Formula  Space group  Theory  Result  measured
V₄Se₈SI₄  P4/nmm  r2SCAN+rVV10  maximum magnetic moment on an individual atom 1.38 μ_B; μ_0M 0.00 T; energy of the lowest non-ferromagnetic order relative to the ferromagnetic state -52 meV per magnetic atom  -
Cs₂NaTaS₄  P2₁/m  r2SCAN  magnetic moment 0.0 μB per atom  -
wurtzite GaAs  P63mc  r2SCAN  formation energy -0.4 eV/atom  GaAs (F-43m): formation enthalpy = -17 kcal/mol (298 K)
BaCo₅Sb₃  Cmcm  r2SCAN  volume per atom 19 Å³ per atom  -
CaMg₄GeAs₂  P3̄m1  r2SCAN  formation energy -0.7 eV/atom  -
TiGe₂O₆  Pbcn  r2SCAN  formation energy -2.3 eV/atom  -
Na₂ZnSiS₄  Pmn2₁  r2SCAN+rVV10  crystallographic density D_x 2.49 g cm⁻³; cohesive energy of the solid 3.71 eV/atom  -
KBeAs  P-6m2  r2SCAN  magnetic moment 0.0 μB per atom  -
cubic perovskite thallium manganese chloride  -  r2SCAN+rVV10  magnetic moment 0.0 μB per atom  -
NaCl-type rubidium hydride  -  AFQMC on cohesion (against r2SCAN+rVV10)  auxiliary-field quantum Monte Carlo correction to the cohesive energy -0.02 eV/atom  -
Tl3PbCl5  P41  r2SCAN+rVV10  crystallographic density D_x 6.45 g cm⁻³; decomposition energy (negative if stable) 5 meV per atom; cohesive energy of the solid 3.16 eV/atom  -
Li₂EuSn  Fm3̄m  r2SCAN  crystallographic density D_x 5.43 g cm⁻³; decomposition energy (negative if stable) -45 meV per atom; cohesive energy of the solid 2.71 eV/atom; N(E_F) 0.18 per eV per atom  -
Ba₃Hf₂O₇  I4/mmm  HSE06+D3  computed minimum vertical gap between the valence and conduction bands 1.93 eV; crystallographic density D_x 7.51 g cm⁻³; decomposition energy (negative if stable) 484 meV per atom  -
AcCdInO₄  Pmc2₁  r2SCAN  magnetic moment 0.0 μB per atom  -
KTl  R3̄m  the learned potential PET-MAD, at its own relaxed structure and not DFT's  MLIP-relaxed volume 38.76 Å³ per atom; E_f (MLIP energies, MLIP-relaxed geometries) -0.104 eV/atom; MLIP energy above competing phases (MLIP-relaxed structures) 102 meV per atom  KTl (Cmce): formation enthalpy = -13.5 kcal/mol (298 K)
Ca3InP3  Pnma  GW (G0W0 from r2SCAN)  computed band-gap energy 2.0 eV  -